DFT results

Task: estimate the r2SCAN + Boltzmann transport with a constant mean free path result for MgGa (I41/a) (r2SCAN structure) (remark: not checked against measurements).
Answer: orbital contribution to the transverse MR ratio (3-axis avg., B·λ = 100 T·nm) 3.5 %, orbital contribution to the transverse MR ratio (3-axis avg., B·λ = 1000 T·nm) 64 %, relative resistivity change from orbital motion in a longitudinal magnetic field, averaged over three axes at Bℓ = 100 T nm 2.2 % and relative resistivity change from orbital motion in a longitudinal magnetic field, averaged over three axes at Bℓ = 1000 T nm 30 %

Task: estimate the r2SCAN + Boltzmann transport with a constant mean free path result for L21 ScAg2In (r2SCAN-relaxed structure) (remark: not checked against measurements).
Answer: orbital contribution to the transverse MR ratio (3-axis avg., B·λ = 100 T·nm) 1.4 %, orbital contribution to the transverse MR ratio (3-axis avg., B·λ = 1000 T·nm) 49 %, relative resistivity change from orbital motion in a longitudinal magnetic field, averaged over three axes at Bℓ = 100 T nm 0.83 % and relative resistivity change from orbital motion in a longitudinal magnetic field, averaged over three axes at Bℓ = 1000 T nm 13 %

Q: What does PBEsol + Boltzmann transport with a constant mean free path give for monoclinic Y2Al3Si2 (C2/m) (relaxed using the r2SCAN functional, b the shortest axis and a the longest) (remark: not checked against measurements)?
A: The orbital contribution to the transverse MR ratio (3-axis avg., B·λ = 100 T·nm) is 1.4 %, the orbital contribution to the transverse MR ratio (3-axis avg., B·λ = 1000 T·nm) is 45 %, the relative resistivity change from orbital motion in a longitudinal magnetic field, averaged over three axes at Bℓ = 100 T nm is 0.99 % and the relative resistivity change from orbital motion in a longitudinal magnetic field, averaged over three axes at Bℓ = 1000 T nm is 32 %.

Q: What does LAK + Boltzmann transport with a constant mean free path give for orthorhombic BaRu3Sn6 (Cmcm) (relaxed using the r2SCAN functional, c the shortest axis and b the longest) (remark: not checked against measurements)?
A: The orbital contribution to the transverse MR ratio (3-axis avg., B·λ = 100 T·nm) is 2.6 %, the orbital contribution to the transverse MR ratio (3-axis avg., B·λ = 1000 T·nm) is 91 %, the relative resistivity change from orbital motion in a longitudinal magnetic field, averaged over three axes at Bℓ = 100 T nm is 0.81 % and the relative resistivity change from orbital motion in a longitudinal magnetic field, averaged over three axes at Bℓ = 1000 T nm is 15 %.